First-principles data

We ran rev-vdW-DF2//r2SCAN+rVV10 on octafluorocyclobutane adsorbed on bare α-quartz SiO2(0001), closed by siloxane bridges (0.70 intact molecules per nm²) (remark: not checked against measurements) and found that its adsorption energy (negative if bound) is -0.24 eV.
We ran RPA+rSE@PBEsol//r2SCAN+rVV10 on AlCl3 on unterminated Si(111)-(2×2) adatom/rest-atom surface (molecular adsorption, coverage 0.65 nm⁻²) (remark: not checked against measurements; counts from the monomer, though the vapour can be largely dimers) and found that its adsorption energy (negative if bound) is -1.94 eV.
When RuCp2 adsorbed on bare monoclinic HfO2(-111) (0.76 intact molecules per nm²) is calculated with RPA+rSE@PBEsol//r2SCAN+rVV10 (remark: not checked against measurements), the adsorption energy (negative if bound) is -0.94 eV.
When adsorbed SiH$_{2}$I$_{2}$ on a hydroxylated wurtzite ZnO(10$\bar{1}$0) slab with 3.0 terminal OH, 3.0 bridging OH and 3.0 H$_{2}$O per square nanometre (0.75 intact molecules per nm²) is calculated with r2SCAN+rVV10 (remark: not checked against measurements; at best metastable, as a reacted form is lower in r2SCAN+rVV10), the adsorption energy (negative if bound) is -1.36 eV.
When ZnEt2 adsorbed on hydroxylated monoclinic ZrO2(-111), with 4.5 bridging OH per nm² (coverage 0.75 per nm², intact) is calculated with RPA+rSE@PBEsol//r2SCAN+rVV10 (remark: not checked against measurements; a bond of the surface opens), the adsorption energy (negative if bound) is -1.46 eV.
We ran ωB97M-V//r2SCAN+rVV10 on the NF$_{3}$/amorphous InGaZnO$_{4}$ adsorption system with a bare substrate (0.86 intact molecules per nm²) (remark: not checked against measurements; one small patch, and a learned potential made the glass; at best metastable, as a reacted form is lower in r2SCAN+rVV10) and found that its adsorption energy (negative if bound) is -0.44 eV.
When SiH2(NMe2)2 adsorbed on amorphous Al2O3 with 7.2 OH per nm² (0.90 intact molecules per nm²) is calculated with r2SCAN+rVV10 (remark: not checked against measurements; one small patch, and a learned potential made the glass; the surface is metastable, as it has a lower form), the adsorption energy (negative if bound) is -1.37 eV.
When ZnEt2 adsorbed on TiN(111), with a full layer of O in the places of the next N (coverage 0.68 per nm², intact) is calculated with rev-vdW-DF2 (remark: not checked against measurements; an idealized termination), the adsorption energy (negative if bound) is -0.48 eV.
When NH$_{3}$ adsorbed on the clean La$_{2}$O$_{3}$(0001) surface of the hexagonal phase (0.83 intact molecules per nm²) is calculated with RPBE-D3//r2SCAN+rVV10, the adsorption energy (negative if bound) is -0.56 eV.
We ran rev-vdW-DF2 on NH$_{2}$ adsorbed on Ru(0001) bearing a monolayer H overlayer in fcc hollows (0.99 intact molecules per nm²) (remark: not checked against measurements; at best metastable, as a reacted form is lower in r2SCAN+rVV10; a bond of the surface opens) and found that its adsorption energy (negative if bound) is -2.18 eV.
When atomic nitrogen adsorbate on unpassivated AlN(10$\bar{1}$0) (areal density of adsorbates: 1.08 nm⁻²) is calculated with RPBE-D3//r2SCAN+rVV10 (remark: not checked against measurements), the adsorption energy (negative if bound) is -2.69 eV and the E$_{ad}$ referenced to 0.5 N$_{2}$ is 2.36 eV.
We ran ωB97M-V//r2SCAN+rVV10 on HCl adsorbed on fluorinated anatase TiO2(001), with 4.7 terminal F per nm² (0.78 intact molecules per nm²) (remark: not checked against measurements; the real surface's reconstruction is left out) and found that its adsorption energy (negative if bound) is -0.36 eV.
When SiMe3(NEt2) adsorbed on Si0.5Ge0.5(100)-(2×1), with one H on each dimer atom (coverage 0.82 per nm², intact) is calculated with RPBE-D3//r2SCAN+rVV10 (remark: not checked against measurements; one random arrangement of the alloy), the adsorption energy (negative if bound) is -0.55 eV.
When CH$_{3}$CH$_{2}$I on (CH$_{3}$)$_{3}$CN-precovered Mo(110) (2.9 (CH$_{3}$)$_{3}$CN/nm²) (surface cell area 1.75 nm²) is calculated with r2SCAN+rVV10//rev-vdW-DF2 (remark: the same calculation in rev-vdW-DF2 missed its lab check on clean surfaces), the adsorption energy E$_{ads}$ (negative = bound) is -1.14 eV.
We ran RPBE on adsorbed O atom on the bare (0001) surface of rhenium (areal density of adsorbates: 0.95 nm⁻²) (remark: the same calculation in r2SCAN+rVV10 missed its lab check) and found that its adsorption energy (negative if bound) is -6.18 eV and its E$_{ad}$ referenced to 0.5 O$_{2}$ is -3.28 eV.
When NH$_{3}$ on the (211) surface of rhodium is calculated with optB88-vdW//rev-vdW-DF2 (remark: the same calculation in rev-vdW-DF2 missed its lab check), the adsorption energy E$_{ads}$ (negative = bound) is -1.20 eV.
When H/GaN(0001) (top Ga atoms 3/4 OH, 1/4 H$_{2}$O) (areal density of adsorbates: 0.95 nm⁻²) is calculated with RPBE-D3//r2SCAN+rVV10 (remark: not checked against measurements; a self-trapped state could be lower; the gap nearly closes, so it's sensitive to the cell and method; distant slab atoms move, so it may depend on the cell's size; the slab has an unscreened polarization field; the surface is metastable, as it has a lower form), the adsorption energy (negative if bound) is -1.61 eV and the E$_{ad}$ referenced to 0.5 H$_{2}$ is 0.68 eV.
We ran r2SCAN+rVV10 on N2 adsorbed on β-Si3N4(0001) with 6.0 F and 6.0 NH per nm² (coverage 0.67 per nm², intact) (remark: not checked against measurements) and found that its adsorption energy (negative if bound) is -0.16 eV.
When AlH$_{3}$(N(CH$_{3}$)$_{3}$) surface species on Al-terminated Al$_{3}$Ta(110) is calculated with r2SCAN+rVV10//rev-vdW-DF2 (remark: the same calculation in rev-vdW-DF2 missed its lab check), the adsorption energy E$_{ads}$ (negative = bound) is -1.83 eV and the formation energy taking Al(s), CH$_{4}$(g), NH$_{3}$(g) and H$_{2}$(g) as the reference states is 1.10 eV.
When adsorbed CH$_{3}$NH$_{2}$ on Co/Si-terminated CoSi$_{2}$(110) is calculated with optB88-vdW//rev-vdW-DF2 (remark: the same calculation in rev-vdW-DF2 missed its lab check), the adsorption energy E$_{ads}$ (negative = bound) is -1.24 eV and the formation energy w.r.t. CH$_{4}$(g) + NH$_{3}$(g) + H$_{2}$(g) is -0.21 eV.
When SiH4 adsorbed on Si-terminated C54-TiSi2(111) is calculated with optB88-vdW//rev-vdW-DF2 (remark: the same calculation in rev-vdW-DF2 missed its lab check; a pose with a barely broken bond is lower; some starts fell apart, so it may be short-lived), the adsorption energy E$_{ads}$ (negative = bound) is -0.25 eV.
When the TMA precursor adsorbed on bare InAs(110) (0.64 intact molecules per nm²) is calculated with rev-vdW-DF2//r2SCAN+rVV10 (remark: the same calculation in r2SCAN+rVV10 missed its lab check; counts from the monomer, though the vapour can be largely dimers), the adsorption energy (negative if bound) is -0.99 eV.
We ran vdW-DF2 on hexane adsorbed on bare Cu(111) (0.67 intact molecules per nm²) (remark: the same calculation in r2SCAN+rVV10 missed its lab check) and found that its adsorption energy (negative if bound) is -0.51 eV.